Relaxed structures from a DFT study of Ag on Zn's site in Zn2SnO4 (P4122)

They can include metastable forms and reference structures, such as a clean host or a free molecule. Learned potentials proposed many of the starting structures, and made any amorphous part.

A periodic cell (AgO64Sn16Zn31, charge +3, atomic moments summing to 3.7 μB), relaxed in r2SCAN with forces of up to 0.19 eV/Å left:
112
Lattice="6.133 6.133 -8.6148 6.133 -6.133 -8.6148 -6.133 6.133 -8.6148" pbc="T T T"
Zn 4.674 6.097 -23.701
O 6.073 4.581 -23.619
O 4.565 3.208 -21.624
O 4.578 6.069 -21.6
Sn 3.065 4.695 -21.527
Zn 6.105 4.682 -21.521
O 7.709 3.198 -21.443
O 2.933 4.561 -19.46
Sn 7.57 3.055 -19.37
O 6.193 4.566 -19.438
O 2.932 1.571 -19.326
O 6.19 1.561 -19.322
O 9.068 1.576 -19.304
O 2.926 7.703 -19.299
Zn 4.572 4.581 -18.301
O 1.566 0.068 -17.279
O 7.697 0.056 -17.289
Sn 3.086 1.425 -17.277
O 1.581 2.907 -17.302
O 7.704 2.932 -17.306
O 1.563 6.188 -17.283
O 1.574 9.053 -17.309
O 4.583 0.044 -17.183
O 10.692 0.056 -17.175
Zn 6.139 1.379 -17.233
Sn 9.184 1.437 -17.239
O 4.567 2.926 -17.152
O 4.577 6.192 -17.166
Zn 0.004 7.525 -17.231
Sn 3.067 7.564 -17.227
Zn 1.554 4.572 -16.149
O -0.16 1.524 -15.233
O 3.332 1.501 -15.193
O 9.326 1.571 -15.16
O 3.214 7.701 -15.155
Zn 4.761 -0.007 -15.081
O 6.087 1.563 -15.135
Sn -1.495 3.103 -15.093
Sn 4.729 3.091 -15.085
Zn -1.389 6.143 -15.086
Zn 4.752 6.15 -15.08
O -0.055 7.694 -15.138
Sn -1.43 9.197 -15.083
O 3.203 -1.577 -14.975
O 9.342 -1.567 -14.988
O 6.066 -1.544 -15.014
O 3.202 4.538 -14.986
O -0.071 4.555 -15.017
O 6.082 4.595 -15.011
Ag 1.53 1.529 -14.015
Zn 7.686 1.551 -13.991
Zn 1.558 7.698 -14.014
O 4.588 -2.939 -13.005
O 4.554 -0.069 -12.973
O -1.578 3.202 -13.021
O 4.535 3.204 -13.01
O -1.541 6.058 -12.98
O 4.598 6.085 -12.986
Sn 3.099 -1.491 -12.902
Zn 6.139 -1.387 -12.914
O 7.696 -0.059 -12.858
Sn 3.09 4.732 -12.918
Zn 6.145 4.743 -12.918
Zn 0.002 4.769 -12.92
O 1.573 6.094 -12.866
O 7.709 -2.921 -12.839
O 1.533 -0.144 -12.762
O 7.697 3.21 -12.843
O 1.494 3.34 -12.807
Zn -1.555 1.554 -11.842
Zn 4.577 1.554 -11.839
Zn -1.545 7.691 -11.849
O -3.206 4.551 -10.854
O 2.931 4.571 -10.85
Sn 7.58 -3.063 -10.768
O 2.927 -1.578 -10.837
O 6.197 -1.563 -10.826
Zn 7.525 0 -10.759
Sn 7.567 3.063 -10.766
O 0.051 4.589 -10.827
O 6.193 4.571 -10.835
Zn 1.393 6.144 -10.769
O 6.2 -4.572 -10.703
Zn 1.39 -0.013 -10.716
O 0.068 1.571 -10.71
O 2.911 1.587 -10.691
O 6.191 1.559 -10.705
Sn 1.431 3.09 -10.726
Zn 4.583 -1.551 -9.692
Zn -1.566 4.564 -9.699
Zn 4.581 4.571 -9.701
Zn 6.112 -4.747 -8.667
O 1.565 0.075 -8.677
O 1.577 2.935 -8.679
O 4.571 0.066 -8.561
Zn -0.005 1.404 -8.614
Sn 3.075 1.454 -8.61
O 4.546 -3.204 -8.538
O -1.576 2.926 -8.535
O 4.565 2.934 -8.535
Zn 1.55 -1.545 -7.544
Zn -4.576 4.577 -7.536
Zn 1.559 4.585 -7.532
O -0.05 1.576 -6.527
O 3.215 1.576 -6.541
Sn -1.432 3.065 -6.468
O 3.188 -1.544 -6.379
Zn 1.559 1.559 -5.388
Sn 3.063 -1.44 -4.303
O 1.576 -0.056 -4.25
Zn -1.548 1.559 -3.221
Zn 1.397 -0.009 -2.155

A periodic cell (AgO64Sn16Zn31, atomic moments summing to 0.9 μB), relaxed in r2SCAN with forces of up to 0.21 eV/Å left:
112
Lattice="6.133 6.133 -8.6148 6.133 -6.133 -8.6148 -6.133 6.133 -8.6148" pbc="T T T"
Zn 4.69 6.088 -23.699
O 4.545 3.193 -21.625
O 4.557 6.061 -21.59
Zn 6.094 4.686 -21.521
O 7.718 3.168 -21.439
O 2.922 4.559 -19.467
Sn 7.563 3.058 -19.373
O 6.183 4.549 -19.413
O 2.93 1.58 -19.316
O 6.19 1.562 -19.328
O 9.067 1.578 -19.294
O 2.927 7.709 -19.299
Zn 4.567 4.585 -18.304
O 1.587 0.066 -17.288
O 7.704 0.058 -17.278
Sn 3.103 1.439 -17.257
O 1.588 2.918 -17.311
O 7.715 2.93 -17.308
O 1.571 6.189 -17.28
O 1.575 9.06 -17.316
O 4.586 0.051 -17.205
O 10.691 0.054 -17.184
Zn 6.139 1.371 -17.229
Sn 9.194 1.434 -17.233
O 4.586 2.948 -17.172
O 4.567 6.203 -17.179
Sn 3.066 7.572 -17.228
Zn 1.571 4.566 -16.145
O -0.169 1.506 -15.219
O 3.353 1.558 -15.233
O 9.324 1.577 -15.164
O 3.209 7.714 -15.161
Zn 4.764 0.017 -15.08
O 6.109 1.58 -15.136
Sn -1.474 3.083 -15.085
Sn 4.73 3.084 -15.094
Zn -1.372 6.125 -15.083
Zn 4.755 6.147 -15.079
O -0.06 7.688 -15.134
Sn -1.436 9.185 -15.08
O 3.198 -1.579 -14.98
O 6.066 -1.553 -15.021
O 9.33 -1.589 -14.99
O -0.063 4.544 -15.031
O 3.216 4.564 -14.987
O 6.084 4.592 -15.021
O -0.067 10.69 -15.023
Ag 1.509 1.538 -13.983
Zn 7.694 1.558 -13.994
Zn 1.562 7.694 -14.008
O 4.572 -2.937 -13.008
O 4.542 -0.064 -12.964
O -1.582 3.193 -13.019
O 4.555 3.217 -13.013
O -1.562 6.067 -12.981
O 4.589 6.092 -12.976
Sn 3.075 -1.479 -12.907
Zn 6.126 -1.365 -12.921
Sn 9.187 -1.443 -12.919
O 7.697 -0.06 -12.866
Sn -3.065 4.695 -12.92
Sn 3.085 4.737 -12.907
Zn 0.009 4.779 -12.916
Zn 6.14 4.76 -12.921
O 1.582 6.113 -12.861
O 7.704 -2.93 -12.836
O 1.509 -0.202 -12.756
O 7.71 3.207 -12.839
O 1.55 3.371 -12.769
Zn 4.566 1.569 -11.851
Zn -1.549 1.551 -11.847
Zn -1.551 7.682 -11.846
O -3.203 4.551 -10.857
Sn 7.568 -3.064 -10.766
O 2.934 -1.598 -10.836
O 6.193 -1.567 -10.822
Zn 7.509 0.001 -10.765
Sn 7.567 3.065 -10.77
O 0.054 4.593 -10.795
O 2.949 4.587 -10.827
O 6.201 4.57 -10.822
Zn 1.38 6.143 -10.769
O 6.199 -4.571 -10.711
Zn 1.357 -0.01 -10.733
O 0.065 1.586 -10.712
O 2.917 1.593 -10.69
O 6.19 1.566 -10.717
Sn 1.434 3.104 -10.742
Zn 4.577 -1.56 -9.694
Zn -1.562 4.572 -9.695
Zn 4.586 4.568 -9.694
O 1.566 0.068 -8.67
O 1.582 2.931 -8.685
Zn 6.129 -4.776 -8.649
O 4.563 0.057 -8.565
Zn -0.004 1.391 -8.616
Sn 3.07 1.439 -8.621
Zn 6.134 1.368 -8.616
O 4.55 -3.205 -8.535
O -1.58 2.932 -8.531
O 4.561 2.924 -8.531
Zn 1.555 -1.553 -7.544
Zn -4.574 4.585 -7.537
Zn 1.551 4.579 -7.536
O -0.055 1.578 -6.52
O 3.206 1.57 -6.55
Sn -1.434 3.073 -6.466
O 3.194 -1.562 -6.378
Zn 1.558 1.557 -5.388
O 1.577 -0.056 -4.254
Zn -1.557 1.563 -3.221
Zn 1.395 -0.005 -2.157

A periodic cell (AgO64Sn16Zn31, charge +2, atomic moments summing to 0.9 μB), relaxed in r2SCAN with forces of up to 0.24 eV/Å left:
112
Lattice="6.133 6.133 -8.6148 6.133 -6.133 -8.6148 -6.133 6.133 -8.6148" pbc="T T T"
Zn 4.671 6.092 -23.702
O 6.072 4.577 -23.624
O 4.562 3.203 -21.623
O 4.573 6.066 -21.597
Sn 3.064 4.691 -21.523
Zn 6.108 4.691 -21.526
O 7.712 3.194 -21.444
Zn 4.578 7.685 -20.456
O 2.932 4.556 -19.458
Sn 7.568 3.062 -19.376
O 6.193 4.57 -19.434
O 2.93 1.571 -19.324
O 6.187 1.568 -19.321
O 9.065 1.582 -19.301
O 2.929 7.705 -19.297
Zn 4.574 4.584 -18.3
O 1.57 0.069 -17.276
O 7.698 0.058 -17.286
Sn 3.091 1.422 -17.271
O 1.584 2.903 -17.3
O 7.705 2.932 -17.311
O 1.566 6.186 -17.28
O 1.574 9.058 -17.31
O 4.583 0.044 -17.189
O 10.688 0.057 -17.179
Zn 6.136 1.375 -17.232
Sn 9.188 1.439 -17.238
O 4.563 2.93 -17.152
O 4.573 6.196 -17.169
Zn 0.003 7.512 -17.23
Sn 3.066 7.571 -17.227
Zn 1.561 4.572 -16.148
O -0.171 1.513 -15.228
O 3.335 1.503 -15.194
O 9.321 1.572 -15.16
O 3.213 7.708 -15.158
Zn 4.769 -0.006 -15.081
O 6.089 1.569 -15.134
Sn -1.498 3.096 -15.096
Sn 4.728 3.089 -15.087
Zn -1.383 6.138 -15.089
Zn 4.757 6.148 -15.08
O -0.057 7.691 -15.136
Sn -1.427 9.195 -15.08
O 3.204 -1.578 -14.974
O 9.342 -1.571 -14.986
O 6.07 -1.55 -15.018
O -0.069 4.549 -15.019
O 3.204 4.542 -14.982
O 6.084 4.591 -15.013
Ag 1.53 1.523 -14.043
Zn 7.686 1.55 -13.988
Zn 1.562 7.702 -14.013
O 4.585 -2.943 -13.008
O 4.554 -0.071 -12.968
O -1.576 3.197 -13.025
O 4.542 3.212 -13.008
O -1.548 6.054 -12.977
O 4.591 6.091 -12.984
Sn 3.098 -1.494 -12.904
Zn 6.139 -1.38 -12.915
O 7.7 -0.06 -12.858
Sn 3.082 4.743 -12.91
Zn 0.004 4.768 -12.917
Zn 6.139 4.752 -12.918
O 1.569 6.11 -12.862
O 7.709 -2.924 -12.839
O 1.541 -0.145 -12.772
O 7.699 3.203 -12.838
O 1.511 3.368 -12.789
Zn 4.576 1.556 -11.841
Zn -1.547 7.689 -11.85
O -3.206 4.554 -10.856
Sn 7.575 -3.063 -10.768
O 2.926 -1.575 -10.84
O 6.195 -1.566 -10.82
Zn 7.518 0 -10.76
Sn 7.567 3.061 -10.764
O 0.047 4.593 -10.817
O 2.935 4.58 -10.841
O 6.195 4.569 -10.832
Zn 1.384 6.148 -10.769
O 6.203 -4.573 -10.708
Zn 1.388 -0.01 -10.725
O 0.074 1.575 -10.72
O 2.914 1.589 -10.693
O 6.19 1.559 -10.709
Sn 1.436 3.096 -10.732
Zn 4.579 -1.552 -9.693
Zn -1.569 4.563 -9.695
Zn 4.582 4.571 -9.698
Zn 6.112 -4.757 -8.669
O 1.567 0.073 -8.679
O 1.58 2.935 -8.682
O 4.565 0.062 -8.561
Zn -0.004 1.398 -8.618
Sn 3.074 1.451 -8.614
O 4.547 -3.202 -8.537
O -1.573 2.927 -8.534
O 4.564 2.93 -8.532
Zn 1.552 -1.547 -7.548
Zn -4.574 4.576 -7.535
Zn 1.559 4.583 -7.533
O -0.049 1.574 -6.524
O 3.212 1.574 -6.54
Sn -1.431 3.066 -6.468
O 3.186 -1.549 -6.374
Zn 1.558 1.56 -5.389
Sn 3.06 -1.455 -4.301
O 1.576 -0.059 -4.254
Zn -1.553 1.562 -3.219
Zn 1.395 -0.012 -2.151

A periodic cell (AgO64Sn16Zn31, charge +1, net moment 2 μB), relaxed in HSE06 with forces of up to 0.23 eV/Å left:
112
Lattice="6.133 6.133 -8.6148 6.133 -6.133 -8.6148 -6.133 6.133 -8.6148" pbc="T T T"
Zn 4.709 6.122 -23.661
O 6.048 4.571 -23.647
O 4.547 3.209 -21.638
O 4.556 6.062 -21.582
Zn 6.133 4.749 -21.536
O 7.72 3.203 -21.444
Zn 4.576 7.685 -20.444
O 2.943 4.55 -19.479
Sn 7.574 3.069 -19.387
O 6.211 4.563 -19.438
O 2.934 1.583 -19.292
O 6.208 1.573 -19.333
O 9.065 1.587 -19.278
O 2.925 7.719 -19.288
Zn 4.593 4.593 -18.306
O 1.61 0.061 -17.286
O 7.695 0.061 -17.277
O 1.612 2.941 -17.337
O 7.709 2.938 -17.323
O 1.572 6.208 -17.283
O 1.583 9.065 -17.326
O 4.568 0.062 -17.185
O 10.654 0.061 -17.178
Zn 6.132 1.386 -17.231
Sn 9.147 1.446 -17.221
Sn 3.116 1.45 -17.242
O 4.557 6.21 -17.18
Sn 3.066 7.578 -17.23
O 4.556 2.938 -17.138
Zn 1.552 4.615 -16.13
Zn 1.55 10.675 -16.129
O 3.2 1.586 -15.184
O 9.329 1.583 -15.171
O 3.201 7.719 -15.171
Zn 4.753 -0.003 -15.071
O -0.092 1.569 -15.074
O 6.054 1.574 -15.131
Sn 4.691 3.071 -15.074
Zn -1.387 6.14 -15.077
Zn 4.745 6.136 -15.079
O -0.072 7.707 -15.128
Sn -1.443 9.196 -15.082
O 3.2 -1.582 -14.985
O 9.338 -1.577 -14.985
Sn -1.479 3.079 -15.04
O -0.087 4.546 -15.031
O 3.197 4.546 -14.984
O 6.054 4.564 -15.025
Zn 1.594 1.556 -13.969
Zn 7.667 1.558 -13.984
Zn 1.555 7.688 -14
O 4.548 -2.93 -13.018
O 4.558 -0.075 -12.971
O -1.595 3.202 -13.002
O 4.544 3.201 -13.018
O -1.576 6.057 -12.977
O 4.557 6.056 -12.973
Sn 3.069 -1.445 -12.925
Zn 6.132 -1.382 -12.928
Sn 9.197 -1.439 -12.925
O 1.576 -0.077 -12.875
O 7.705 -0.075 -12.871
Sn 3.066 4.688 -12.924
Zn 6.13 4.747 -12.926
Zn -0.001 4.751 -12.92
O 1.573 6.058 -12.877
O 7.725 -2.932 -12.845
O 1.583 3.204 -12.828
O 7.716 3.207 -12.826
Zn -1.538 7.691 -11.865
Zn 4.538 7.688 -11.878
Zn 4.578 1.555 -11.847
O 2.932 -1.587 -10.866
O 2.928 4.549 -10.865
O -3.205 4.557 -10.859
O 6.225 -4.564 -10.772
Sn 7.611 -3.051 -10.808
O 6.217 -1.588 -10.816
Zn 1.387 0.004 -10.768
Zn 7.517 0.005 -10.771
Sn 1.442 3.064 -10.767
Sn 7.573 3.065 -10.77
O 0.075 4.558 -10.824
O 6.214 4.571 -10.816
Zn 1.379 6.13 -10.776
O 0.074 1.572 -10.719
O 2.932 1.586 -10.676
O 6.205 1.574 -10.718
Zn 4.577 -1.517 -9.719
Zn 4.579 4.542 -9.721
Zn -1.546 4.561 -9.695
O 1.574 0.077 -8.667
O 1.586 2.93 -8.71
Ag 6.131 -4.667 -8.616
O 4.558 0.074 -8.565
Zn -0.001 1.386 -8.617
Sn 3.065 1.446 -8.617
Zn 6.132 1.388 -8.616
O 4.517 -3.192 -8.511
O -1.587 2.929 -8.52
O 4.548 2.933 -8.524
Zn 1.538 -1.539 -7.54
Zn 1.545 4.562 -7.535
O 3.205 1.585 -6.559
O -0.077 1.573 -6.515
Sn -1.444 3.066 -6.463
O 3.189 -1.584 -6.367
O -0.077 4.559 -6.409
Zn 1.553 1.552 -5.403
Sn 3.06 -1.439 -4.305
O 1.573 -0.07 -4.266
Zn 1.42 -0.013 -2.188

A periodic cell (AgO64Sn16Zn31, net moment 1 μB), relaxed in HSE06 with forces of up to 0.11 eV/Å left:
112
Lattice="6.133 6.133 -8.6148 6.133 -6.133 -8.6148 -6.133 6.133 -8.6148" pbc="T T T"
Zn 4.714 6.137 -23.682
O 4.553 3.215 -21.64
Zn 6.134 4.763 -21.552
O 4.554 6.066 -21.587
O 7.717 3.208 -21.457
O 2.937 4.55 -19.479
O 6.209 1.577 -19.358
Sn 7.564 3.076 -19.398
O 6.2 4.57 -19.45
O 2.953 1.594 -19.299
O 9.06 1.604 -19.288
O 2.93 7.704 -19.289
Zn 4.585 4.575 -18.308
O 7.703 0.08 -17.284
O 1.632 2.925 -17.328
O 7.649 2.938 -17.331
O 1.576 6.193 -17.279
O 1.579 9.03 -17.321
O 4.636 0.069 -17.176
O 10.624 0.064 -17.173
Ag 0.006 1.432 -17.229
Sn 3.117 1.403 -17.243
Zn 6.145 1.406 -17.231
Sn 9.16 1.481 -17.223
O 4.564 6.198 -17.178
Zn 0.005 7.519 -17.227
Sn 3.071 7.562 -17.229
O 4.554 2.929 -17.139
Zn 7.675 4.587 -16.156
Zn 1.551 4.583 -16.142
Zn 1.578 10.674 -16.145
O 3.202 1.576 -15.178
O 9.317 1.585 -15.16
O 3.205 7.711 -15.168
Zn 4.77 -0.006 -15.073
O -0.113 1.587 -15.066
O 6.058 1.576 -15.11
Sn -1.489 3.097 -15.074
Sn 4.686 3.061 -15.077
Zn -1.396 6.145 -15.075
Zn 4.749 6.13 -15.075
O -0.076 7.713 -15.125
Sn -1.438 9.21 -15.084
O 3.222 -1.595 -14.976
O 9.334 -1.576 -14.984
O 3.197 4.542 -14.982
O -0.087 4.56 -15.037
O 6.05 4.559 -15.02
O -0.073 10.709 -15.045
Zn 1.568 1.559 -13.997
Zn 7.675 1.556 -13.98
Zn 1.553 7.687 -14.002
O 4.55 -2.934 -13.011
O 4.564 -0.075 -12.967
O -1.594 3.208 -13.017
O 4.538 3.201 -13.016
O -1.573 6.064 -12.977
O 4.554 6.055 -12.971
Sn 3.068 -1.439 -12.929
Zn 6.132 -1.393 -12.915
Sn 9.199 -1.437 -12.924
O 1.576 -0.068 -12.884
O 7.701 -0.077 -12.865
Sn -3.07 4.697 -12.915
Sn 3.059 4.691 -12.923
Zn 6.132 4.748 -12.916
Zn -0.005 4.75 -12.927
O 1.571 6.061 -12.878
O 7.726 -2.931 -12.838
O 1.58 3.203 -12.836
O 7.708 3.204 -12.823
Zn -1.543 7.695 -11.866
Zn 4.557 7.686 -11.858
Zn -1.557 1.562 -11.848
Zn 4.578 1.556 -11.846
O 2.913 -1.569 -10.876
O -3.181 4.511 -10.873
O 2.925 4.554 -10.865
O 6.232 -4.577 -10.786
Sn 7.602 -3.069 -10.787
O 6.21 -1.593 -10.805
Zn 1.385 0.007 -10.776
Zn 7.513 -0.008 -10.764
Sn 1.437 3.073 -10.774
Sn 7.576 3.055 -10.766
O 0.072 4.562 -10.826
O 6.208 4.551 -10.811
Zn 1.379 6.137 -10.769
O 0.072 1.577 -10.723
O 2.927 1.594 -10.676
O 6.204 1.565 -10.722
Zn 4.558 -1.512 -9.707
Zn -1.552 4.577 -9.684
Zn 4.572 4.574 -9.705
O 1.574 0.081 -8.669
O 1.581 2.94 -8.712
O -4.344 6.049 -8.73
O 4.56 0.099 -8.566
Zn -0.002 1.384 -8.618
Sn 3.063 1.455 -8.614
O 4.347 -3.06 -8.485
O -1.584 2.923 -8.52
O 4.543 2.945 -8.525
Zn 1.552 4.589 -7.543
O 3.202 1.597 -6.555
O -0.069 1.565 -6.509
Sn -1.435 3.058 -6.459
O -0.064 4.549 -6.402
O 3.169 -1.553 -6.347
Zn 1.557 1.546 -5.381
O 1.571 -0.071 -4.238
Zn 1.415 -0.03 -2.132

A periodic cell (AgO64Sn16Zn31, charge -1), relaxed in HSE06:
112
Lattice="6.133 6.133 -8.6148 6.133 -6.133 -8.6148 -6.133 6.133 -8.6148" pbc="T T T"
Zn 4.742 6.14 -23.695
O 4.563 3.209 -21.636
O 4.554 6.052 -21.573
O 7.725 3.206 -21.453
Zn 6.132 4.761 -21.546
O 2.936 4.566 -19.487
O 6.21 1.584 -19.366
Sn 7.576 3.07 -19.391
O 6.207 4.565 -19.439
O 2.959 1.597 -19.308
O 9.065 1.591 -19.291
O 2.933 7.719 -19.294
Zn 4.572 4.572 -18.312
O 1.735 3.02 -17.355
O 7.648 0.095 -17.288
O 7.674 2.936 -17.33
O 1.573 6.215 -17.279
O 1.579 9.043 -17.325
O 4.616 0.096 -17.174
Sn 3.09 1.444 -17.247
Zn 6.132 1.427 -17.231
Sn 9.172 1.444 -17.219
O 4.561 6.207 -17.181
Sn 3.07 7.576 -17.237
O 4.589 2.936 -17.131
Zn 1.559 4.585 -16.157
Zn 7.691 4.574 -16.151
Zn 1.575 10.684 -16.145
O 3.199 1.591 -15.173
O 9.306 1.598 -15.157
O 3.203 7.725 -15.175
Zn 4.763 0.005 -15.085
O 6.054 1.584 -15.096
Sn -1.451 3.067 -15.077
Sn 4.689 3.071 -15.071
Zn -1.39 6.132 -15.08
Zn 4.747 6.135 -15.077
O -0.077 7.71 -15.123
Sn -1.447 9.205 -15.078
O 3.217 -1.584 -14.976
O 9.318 -1.609 -14.966
O -0.074 4.563 -15.038
O 3.205 4.554 -14.979
O 6.057 4.566 -15.023
O -0.066 10.691 -15.037
O -0.142 1.577 -14.874
Zn 1.567 1.562 -13.976
Zn 7.681 1.561 -13.984
Zn 1.549 7.689 -14.002
O 4.546 -2.921 -13.025
O 4.565 -0.069 -12.97
O -1.599 3.227 -13.004
O 4.538 3.205 -13.009
O -1.571 6.067 -12.981
O 4.546 6.056 -12.984
Sn 3.075 -1.439 -12.924
Zn 6.14 -1.388 -12.92
Sn 9.2 -1.437 -12.922
O 1.585 -0.076 -12.863
O 7.702 -0.066 -12.867
Zn -0.009 4.745 -12.928
Sn 3.056 4.695 -12.923
Zn 6.131 4.76 -12.917
O 1.565 6.064 -12.877
O 7.73 -2.905 -12.841
O 1.585 3.212 -12.823
O 7.701 3.209 -12.827
Zn -1.55 1.566 -11.872
Zn -1.549 7.694 -11.864
Zn 4.564 7.695 -11.872
Zn 4.581 1.557 -11.845
O 2.926 -1.578 -10.868
O -3.188 4.523 -10.883
O 2.914 4.55 -10.871
Sn 7.583 -3.069 -10.768
O 6.206 -1.571 -10.809
Zn 1.384 0.002 -10.77
Zn 7.52 -0.002 -10.767
Sn 1.432 3.075 -10.767
Sn 7.577 3.072 -10.77
O 0.063 4.562 -10.82
O 6.196 4.558 -10.811
Zn 1.368 6.138 -10.762
O 0.072 1.576 -10.721
O 2.928 1.593 -10.672
O 6.208 1.576 -10.724
Zn 4.572 -1.55 -9.69
Zn -1.572 4.611 -9.684
Zn 4.556 4.551 -9.702
O 1.57 0.076 -8.666
O 1.585 2.938 -8.708
O -4.304 6.03 -8.749
Ag 6.133 -4.887 -8.614
O 4.558 0.081 -8.568
Zn -0.001 1.387 -8.616
Sn 3.063 1.443 -8.608
Zn 6.132 1.387 -8.616
O 4.395 -3.114 -8.491
O -1.587 2.939 -8.526
O 4.553 2.911 -8.523
O 4.302 6.032 -8.485
Zn 1.569 4.61 -7.549
O 3.197 1.585 -6.552
O -0.073 1.576 -6.511
Sn -1.435 3.073 -6.467
O 3.194 -1.567 -6.361
O -0.065 4.561 -6.413
Zn 1.548 1.566 -5.36
Sn 3.065 -1.437 -4.312
O 1.577 -0.082 -4.274
O 0.139 1.577 -2.357
Zn 1.387 0.008 -2.151

A periodic cell (AgO64Sn16Zn31, charge +1, net moment 2 μB), relaxed in DD-RSH-CAM:
112
Lattice="6.133 6.133 -8.6148 6.133 -6.133 -8.6148 -6.133 6.133 -8.6148" pbc="T T T"
Zn 4.701 6.119 -23.657
O 4.539 3.206 -21.646
O 4.554 6.048 -21.581
Zn 6.134 4.738 -21.535
O 7.728 3.201 -21.435
Zn 4.583 7.68 -20.444
O 2.94 4.54 -19.493
Sn 7.579 3.072 -19.39
O 6.226 4.557 -19.436
O 2.93 1.592 -19.282
O 6.226 1.58 -19.333
O 9.064 1.597 -19.266
O 2.925 7.729 -19.277
Zn 4.596 4.6 -18.309
O 1.602 0.082 -17.284
O 7.707 0.082 -17.276
O 1.611 2.934 -17.341
O 7.718 2.938 -17.334
O 1.577 6.225 -17.281
O 1.592 9.065 -17.334
O 4.557 0.081 -17.186
O 10.662 0.082 -17.179
Zn 6.132 1.395 -17.231
Sn 3.11 1.457 -17.243
Sn 9.154 1.457 -17.219
O 4.552 6.226 -17.181
Sn 3.067 7.583 -17.229
O 4.546 2.938 -17.13
Zn 1.548 4.623 -16.128
Zn 1.544 10.677 -16.124
O 3.199 1.596 -15.197
O 9.335 1.592 -15.18
O 3.201 7.729 -15.181
Zn 4.74 -0.002 -15.072
O -0.109 1.573 -15.089
O 6.039 1.58 -15.13
Sn 4.683 3.07 -15.074
Zn -1.398 6.14 -15.077
Zn 4.734 6.136 -15.079
O -0.091 7.715 -15.127
Sn -1.451 9.198 -15.079
O 3.201 -1.593 -14.973
O 9.338 -1.585 -14.977
Sn -1.483 3.082 -15.048
O -0.102 4.541 -15.031
O 3.199 4.537 -14.972
O 6.037 4.557 -15.026
O -0.1 10.696 -15.031
Zn 1.588 1.548 -13.973
Zn 7.664 1.549 -13.986
Zn 1.548 7.681 -14.001
O 4.538 -2.931 -13.027
O 4.552 -0.091 -12.971
O -1.603 3.202 -13.016
O 4.536 3.202 -13.028
O -1.58 6.041 -12.976
O 4.55 6.041 -12.972
Sn 3.065 -1.451 -12.923
Zn 6.13 -1.393 -12.929
Sn 9.204 -1.443 -12.929
O 1.58 -0.092 -12.876
O 7.711 -0.093 -12.871
Zn 0 4.74 -12.919
Sn 3.063 4.681 -12.924
Zn 6.13 4.737 -12.927
O 1.579 6.042 -12.876
O 7.734 -2.93 -12.831
O 1.592 3.201 -12.82
O 7.725 3.207 -12.817
Zn -1.532 7.682 -11.862
Zn 4.543 7.68 -11.874
Zn 4.583 1.548 -11.847
O 2.933 -1.595 -10.874
O -3.207 4.548 -10.87
O 2.931 4.541 -10.875
O 6.239 -4.56 -10.759
Sn 7.614 -3.053 -10.799
O 6.233 -1.593 -10.816
Zn 1.397 0.003 -10.768
Zn 7.528 0.007 -10.77
Sn 1.45 3.066 -10.768
Sn 7.581 3.066 -10.769
O 0.092 4.552 -10.822
O 6.231 4.563 -10.816
Zn 1.39 6.13 -10.776
O 0.092 1.58 -10.719
O 2.93 1.595 -10.667
O 6.221 1.582 -10.721
Zn 4.584 -1.511 -9.718
Zn 4.587 4.544 -9.723
Zn -1.541 4.571 -9.696
O 1.579 0.093 -8.666
O 1.594 2.931 -8.721
Ag 6.133 -4.666 -8.617
O 4.553 0.092 -8.567
Zn -0.001 1.398 -8.616
Zn 6.132 1.399 -8.616
Sn 3.064 1.452 -8.619
O 4.521 -3.199 -8.505
O -1.596 2.931 -8.512
O 4.539 2.933 -8.513
Zn 1.534 -1.533 -7.54
Zn 1.539 4.571 -7.537
O 3.205 1.595 -6.571
O -0.094 1.58 -6.513
Sn -1.451 3.066 -6.464
O 3.189 -1.593 -6.354
O -0.094 4.554 -6.41
Zn 1.548 1.547 -5.403
Sn 3.062 -1.443 -4.303
O 1.577 -0.085 -4.267
Zn 1.43 -0.014 -2.19
